First-principles data

first transition state in the aqueous cleavage of the Si-N bond of Si(OH)3-N(SiH3)2 (a cluster model of silicon nitride) by water (helped by H2PO4⁻), 3 further explicit waters, etchant at 1 mol/L, associative path; at this point: Si-O forms
functional: B3LYP-D4/C-PCM
silicon–nitrogen separation along the bond to the leaving group: 1.908 Å
imaginary-mode frequency ν_i (magnitude): 137 cm-1
silicon–oxygen separation along the forming bond: 2.319 Å
angle of the bond being formed to the leaving-group bond: 175 deg

second transition state for cleavage of the Si-N bond in the silicon nitride cluster model Si(NH2)3-NHSiH3 by aqueous OH⁻, 3 further explicit waters, etchant at 1 mol/L, associative path; at this point: H transfer
functional: B3LYP-D4/C-PCM
silicon–nitrogen separation along the bond to the leaving group: 2.021 Å
imaginary-mode frequency ν_i (magnitude): 1004 cm-1

third intermediate in the aqueous cleavage of the Si-N bond of Si(CH3)(NH2)2-NHSiH3 (a cluster model of SiCN) by water, 3 further explicit waters, in pure water, associative path; at this point: adduct
functional: B3LYP-D4/C-PCM
silicon–nitrogen separation along the bond to the leaving group: 2.111 Å
Si-O bond length (entering group): 1.608 Å
bond angle between the newly attached and departing groups: 89 deg

first transition state along the H3PO4-mediated Si–N hydrolysis pathway of an aqueous Si(NH2)3-NHSiF3 cluster representing Si3N4, 3 further explicit waters, etchant at 1 mol/L, associative path; at this point: Si-O forms
functional: B3LYP-D4/C-PCM
silicon–nitrogen separation along the bond to the leaving group: 1.728 Å
imaginary-mode frequency ν_i (magnitude): 65 cm-1
silicon–oxygen separation along the forming bond: 2.546 Å
angle of the bond being formed to the leaving-group bond: 85 deg

second transition state for cleavage of the Si-N bond in the silicon nitride cluster model SiF3-NHSiH3 by aqueous HF2⁻, 3 further explicit waters, etchant at 1 mol/L, associative path; at this point: H transfer
functional: B3LYP-D4/C-PCM
silicon–nitrogen separation along the bond to the leaving group: 1.789 Å
imaginary-mode frequency ν_i (magnitude): 471 cm-1

fourth intermediate in the aqueous cleavage of the Si-N bond of Si(NH2)3-NH2 (a cluster model of silicon nitride) by water (helped by H2PO4⁻), 3 further explicit waters, etchant at 1 mol/L, associative path; at this point: adduct
functional: B3LYP-D4/C-PCM
silicon–nitrogen separation along the bond to the leaving group: 1.791 Å

intermediate of the gas-phase reaction HN(CH3)2 + SiCl(OSiH3)3 → HCl + Si(OSiH3)3(N(CH3)2), singlet, whose only reacting bonds are the old H-N and the new Si-N; second reactant: a molecular model of a chloride; surface modeled: silica
functional: ωB97X-D3(BJ)
silicon–nitrogen distance for the bond that the reaction forms: 1.83 Å
MBO of the Si–N bond that forms in the reaction: 0.88

first transition state in the aqueous cleavage of the Si-N bond of SiH-NH at a corner of the cage Si4(NH)6, whose other corners bear H (a cluster model of silicon nitride) by F⁻, 3 further explicit waters, etchant at 1 mol/L, associative path; at this point: Si-F forms
functional: B3LYP-D4/C-PCM
silicon–nitrogen separation along the bond to the leaving group: 1.761 Å
imaginary-mode frequency ν_i (magnitude): 96 cm-1
silicon–fluorine separation along the forming bond: 2.435 Å
angle of the bond being formed to the leaving-group bond: 79 deg

first transition state in the aqueous cleavage of the Si-N bond of SiF3-N(SiH3)2 (a cluster model of silicon nitride) by HF with H3O⁺, 3 further explicit waters, etchant at 1 mol/L, its parts already together, associative path; at this point: Si-F forms and H transfer
functional: B3LYP-D4/C-PCM
silicon–nitrogen separation along the bond to the leaving group: 1.686 Å
imaginary-mode frequency ν_i (magnitude): 100 cm-1
silicon–fluorine separation along the forming bond: 2.387 Å
angle of the bond being formed to the leaving-group bond: 82 deg

first intermediate in the aqueous cleavage of the Si-N bond of Si(NH2)3-NH2 (a cluster model of silicon nitride) by water (helped by H2PO4⁻), 3 further explicit waters, etchant at 1 mol/L, associative path; at this point: adduct
functional: B3LYP-D4/C-PCM
silicon–nitrogen separation along the bond to the leaving group: 2.060 Å
Si-O bond length (entering group): 1.761 Å
bond angle between the newly attached and departing groups: 178 deg

transition state of the gas-phase reaction C6H5NH2 + Si(OH)3(Si(OH)3) → SiH(OH)3 + Si(OH)3(NHC6H5), singlet path; second reactant: a molecular model of an oxygen vacancy, which is an Si-Si bond; surface modeled: silica
functional: ωB97X-D3(BJ)
interatomic distance R(Si-N) of the incipient bond: 1.89 Å
MBO(Si···N) for the bond being formed: 0.73

gaseous Si(NMe2)2(OH), name: bis(dimethylamido)(hydroxo)silicon
functional: ωB97X-D3(BJ)
center–ligand internuclear distance R(Si–N): 1.720 Å
distance between Si and O: 1.670 Å
∠N–Si–N: 108 deg
smallest angle subtended at silicon by its nitrogen and oxygen neighbours: 103 deg
largest N–Si–O bond angle: 116 deg

third intermediate in the aqueous cleavage of the Si-N bond of Si(SiH3)(NH2)2-NHSiH3 (a cluster model of silicon-rich nitride) by acid hydrolysis with H3O⁺, 3 further explicit waters, etchant at 1 mol/L, associative path; at this point: adduct
functional: B3LYP-D4/C-PCM
silicon–nitrogen separation along the bond to the leaving group: 2.042 Å
Si-O bond length (entering group): 1.655 Å
bond angle between the newly attached and departing groups: 85 deg

the fifth transition state in the aqueous cleavage of the Si-N bond of Si(OSiH3)(NH2)2-NHSiH3 (a cluster model of silicon oxynitride) by water (helped by H3PO4), 3 further explicit waters, etchant at 1 mol/L, associative path; at this point: Si-O breaks
functional: B3LYP-D4/C-PCM
silicon–nitrogen separation along the bond to the leaving group: 1.726 Å
imaginary-mode frequency ν_i (magnitude): 33 cm-1

intermediate 1 for Si-N scission in Si(NH2)2F-NHSiH3 (Si3N4 cluster model) by aqueous OH⁻, 4 further explicit waters, etchant at 1 mol/L, associative path; at this point: adduct
functional: B3LYP-D4/C-PCM
silicon–nitrogen separation along the bond to the leaving group: 1.746 Å
Si-O bond length (entering group): 1.800 Å
bond angle between the newly attached and departing groups: 90 deg

second intermediate in the aqueous cleavage of the Si-N bond of Si(NH2)2(OH)-NHSiH3 (a cluster model of silicon nitride) by acid hydrolysis with H3O⁺, no further explicit waters, etchant at 1 mol/L, associative path; at this point: adduct
functional: B3LYP-D4/C-PCM
silicon–nitrogen separation along the bond to the leaving group: 1.965 Å